DFT results

We ran LDA on Ba1 Hf1 O2 (R3m) and found that its mean carrier speed at the Fermi energy is 2.023 10⁵ m/s.